crystal  symmetry  system  method  ¹³C Fermi contact term a [MHz]  ¹³C anisotropic hyperfine parameter b (A∥ = a + 2b) [MHz]  integrated spin magnetization in the atom's Voronoi volume [electrons]
carbon (C)  Fd-3m  pair made of a Ge substitutional and a B substitutional, charge 0, spin 1/2, about C3v symmetry, nucleus: C with 4 C at 1.53 to 1.55 Å, 2.29 Å from the atom with the most spin, mean of 3 alike  DD-PBE0 on HSE06 geometries  24.0  5.72  0.042
4H-SiC  P63mc  interstitial Ir, 4H polytype, charge 0, spin 1/2, about C1 symmetry, nucleus: C with 4 Si at 1.82 to 1.90 Å, 2.84 Å from the atom with the most spin  DD-PBE0 on HSE06 geometries  18.1  2.98  0.027